Calculated properties

## TiGeO2 in P63/mmc
r²SCAN+U results
net magnetic moment μ: 0.00 μB/atom

## SnZn2GeP4 in I-4
the RPA on the volume (on r²SCAN's orbitals) results
RPA equilibrium volume: 21.22 Å³/atom